Computed values

Crystal & Symmetry & Case & Method & Calculated band gap [eV] & observed \\
\hline
BP & R3m & start: r²SCAN & GW (G₀W₀@r2SCAN) & 2.2 & BP (F-43m): band gap 2.0 eV (298 K) \\
ZnSb$_2$ & P4$_1$2$_1$2, no. 92 & - & HSEsol & 1.3 & - \\
B$_4$As$_3$P & P$\bar{4}$3m, no. 215 & - & hybrid DFT (HSE06) & 1.8 & - \\
SiC (silicon carbide) & Pbca, no. 61 & - & hybrid DFT (HSE06) & 3.4 & SiC (6H, P63mc): band gap 3.0 eV (298 K) \\